Crystal	Symmetry	Case	Theory	Remark	Result	expt.
Mn2Al2PbSi	P4mm	no spin	GGA-PBEsol	-	density of states N(E) averaged over approximately E_F ± 0.4 eV 0.989 states/eV per atom	-
TaHf2WO8	Cmm2	-	GGA-PBEsol	-	computed VBM–CBM gap 0.00 eV	-
cubic double perovskite barium magnesium tungstate	-	-1.5% uniaxial strain along [001]	MACE-MPA-0 (machine-learned potential)	-	min. optical phonon freq. at Γ (imag. as negative) 112.4 cm-1	-
NbMoTe4	-	atomically thin sheet	GGA-PBEsol	-	average distance from each atom to its closest neighbor 2.722 Å; thickness t measured between outermost atomic centres 3.812 Å; lattice parameter along the a axis 3.524 Å; unit-cell parameter b 6.088 Å; average Te-site bond length (3 nearest neighbors) 2.744 Å	-
wurtzite silicon carbide	-	started as wurtzite	PBE+D3(BJ)	-	computed VBM–CBM gap 2.31 eV	band gap 3.2 eV (2H)
YReOs2Si2	Cmmm	at 4.5 GPa	optB86b-vdW	-	density of states N(E) averaged over approximately E_F ± 0.2 eV 0.693 states/eV per atom	-
ordered TiSi0.5Ge0.5	P2/m	-1.5% biaxial strain in the (001) plane	PET-OMAD-S (machine-learned potential)	without LO-TO splitting	top zone-centre optical mode 374 cm-1	-
Nb3Mo5	C2/m	-	GGA-PBEsol	-	density of states N(E) averaged over approximately E_F ± 0.2 eV 0.527 states/eV per atom	-